{"compound": "amorphous InGaZnO4 of low density (5.24 g/cm³)", "system": "O atom (neighbours Ga at 1.83 Å (which has 4 O), In at 2.09 Å (5 O), In at 2.19 Å (5 O)), defect-free, quenched sample 4, 1 eV broadening, energy scale calibrated to ZnO's measured peak", "method": "LAK with a full core hole on r²SCAN geometries", "remark": "such values missed their lab check; a learned potential made the glass", "onset of the O K-edge absorption (where the cross-section reaches 0.25 Mb) [eV]": 531.58, "centroid of the O K-edge absorption (over 528 to 548 eV) [eV]": 538.58, "peak energy of the O K-edge absorption (1st of 4 peaks) [eV]": 533.0, "peak energy of the O K-edge absorption (2nd of 4 peaks) [eV]": 536.6, "peak energy of the O K-edge absorption (3rd of 4 peaks) [eV]": 539.7, "peak energy of the O K-edge absorption (4th of 4 peaks) [eV]": 543.5}
{"compound": "amorphous multicomponent oxide with In, Ga and Zn cations in a mole ratio of 3:1:1", "system": "O atom (neighbours Ga at 1.81 Å (which has 4 O), In at 2.07 Å (5 O), In at 2.14 Å (6 O)), defect-free, quenched sample 2, 1 eV broadening, energy scale calibrated to ZnO's measured peak", "method": "LAK with a full core hole on r²SCAN geometries", "remark": "such values missed their lab check; a learned potential made the glass", "onset of the O K-edge absorption (where the cross-section reaches 0.25 Mb) [eV]": 532.05, "centroid of the O K-edge absorption (over 528 to 548 eV) [eV]": 538.55, "peak energy of the O K-edge absorption (1st of 2 peaks) [eV]": 534.1, "peak energy of the O K-edge absorption (2nd of 2 peaks) [eV]": 536.4}
{"compound": "amorphous multicomponent oxide with In, Ga and Zn cations in a mole ratio of 3:1:2", "system": "O atom (neighbours Ga at 1.89 Å (which has 4 O), Ga at 1.90 Å (3 O), Zn at 2.05 Å (4 O), Zn at 2.37 Å (4 O); 2.36 Å from the defect) at an O vacancy (charge 0; the missing O was bonded to 1 In, 1 Ga and 2 Zn; nearest metals Ga at 1.7 Å, In at 1.9 Å, Zn at 2.4 Å, Zn at 2.9 Å and Zn at 2.9 Å), 1 eV broadening, energy scale calibrated to ZnO's measured peak", "method": "r²SCAN with a full core hole", "remark": "such values missed their lab check; a learned potential made the glass; includes a lasting rearrangement of the glass", "onset of the O K-edge absorption (where the cross-section reaches 0.25 Mb) [eV]": 532.60, "centroid of the O K-edge absorption (over 528 to 548 eV) [eV]": 538.52, "peak energy of the O K-edge absorption (1st of 3 peaks) [eV]": 534.7, "peak energy of the O K-edge absorption (2nd of 3 peaks) [eV]": 537.2, "peak energy of the O K-edge absorption (3rd of 3 peaks) [eV]": 546.6}
{"compound": "amorphous In-Ga oxide (In:Ga = 3:1)", "system": "O atom (of a hydroxyl; neighbours Ga at 2.12 Å (which has 5 O), In at 2.23 Å (5 O), In at 2.25 Å (5 O); H at 0.989 Å; 0.99 Å from the defect) at interstitial H (charge +1; as a hydroxyl; nearest metals In at 2.4 Å, Ga at 2.6 Å, In at 2.7 Å, In at 2.9 Å and Ga at 3.2 Å), 1 eV broadening, energy scale calibrated to ZnO's measured peak", "method": "r²SCAN with a full core hole", "remark": "such values missed their lab check; a learned potential made the glass", "onset of the O K-edge absorption (where the cross-section reaches 0.25 Mb) [eV]": 533.59, "centroid of the O K-edge absorption (over 528 to 548 eV) [eV]": 539.11, "peak energy of the O K-edge absorption (1st of 3 peaks) [eV]": 535.1, "peak energy of the O K-edge absorption (2nd of 3 peaks) [eV]": 537.5, "peak energy of the O K-edge absorption (3rd of 3 peaks) [eV]": 539.5}
{"compound": "amorphous multicomponent oxide with In, Ga and Zn cations in a mole ratio of 5:1:3", "system": "mean spectrum of 8 random O atoms, defect-free, quenched sample 1, 1 eV broadening, energy scale calibrated to ZnO's measured peak", "method": "LAK with a full core hole on r²SCAN geometries", "remark": "such values missed their lab check; a learned potential made the glass", "onset of the O K-edge absorption (where the cross-section reaches 0.25 Mb) [eV]": 531.62, "centroid of the O K-edge absorption (over 528 to 548 eV) [eV]": 538.21, "peak energy of the O K-edge absorption (the only peak) [eV]": 533.7}
{"compound": "amorphous multicomponent oxide with In, Ga and Zn cations in a mole ratio of 5:1:6", "system": "O atom (neighbours Zn at 1.95 Å (which has 4 O), In at 2.04 Å (5 O), In at 2.09 Å (6 O)), defect-free, quenched sample 4, 1 eV broadening, energy scale calibrated to ZnO's measured peak", "method": "r²SCAN with a full core hole", "remark": "such values missed their lab check; a learned potential made the glass", "onset of the O K-edge absorption (where the cross-section reaches 0.25 Mb) [eV]": 531.40, "centroid of the O K-edge absorption (over 528 to 548 eV) [eV]": 538.30, "peak energy of the O K-edge absorption (1st of 4 peaks) [eV]": 533.1, "peak energy of the O K-edge absorption (2nd of 4 peaks) [eV]": 535.3, "peak energy of the O K-edge absorption (3rd of 4 peaks) [eV]": 538.0, "peak energy of the O K-edge absorption (4th of 4 peaks) [eV]": 546.0}
{"compound": "amorphous multicomponent oxide with In, Ga and Zn cations in a mole ratio of 4:2:3", "system": "O atom (neighbours Ga at 1.81 Å (which has 4 O), Zn at 2.05 Å (4 O), In at 2.14 Å (6 O)), defect-free, quenched sample 4, 1 eV broadening, energy scale calibrated to ZnO's measured peak", "method": "r²SCAN with a full core hole", "remark": "such values missed their lab check; a learned potential made the glass", "onset of the O K-edge absorption (where the cross-section reaches 0.25 Mb) [eV]": 531.90, "centroid of the O K-edge absorption (over 528 to 548 eV) [eV]": 538.37, "peak energy of the O K-edge absorption (1st of 4 peaks) [eV]": 534.1, "peak energy of the O K-edge absorption (2nd of 4 peaks) [eV]": 536.7, "peak energy of the O K-edge absorption (3rd of 4 peaks) [eV]": 540.9, "peak energy of the O K-edge absorption (4th of 4 peaks) [eV]": 543.3}
{"compound": "amorphous multicomponent oxide with In, Ga and Zn cations in a mole ratio of 1:3:2", "system": "O atom (neighbours Ga at 1.87 Å (which has 4 O), Ga at 1.88 Å (4 O), Ga at 2.04 Å (5 O)), defect-free, quenched sample 2, 1 eV broadening, energy scale calibrated to ZnO's measured peak", "method": "r²SCAN with a full core hole", "remark": "such values missed their lab check; a learned potential made the glass", "onset of the O K-edge absorption (where the cross-section reaches 0.25 Mb) [eV]": 532.92, "centroid of the O K-edge absorption (over 528 to 548 eV) [eV]": 538.46, "peak energy of the O K-edge absorption (1st of 2 peaks) [eV]": 535.0, "peak energy of the O K-edge absorption (2nd of 2 peaks) [eV]": 543.2}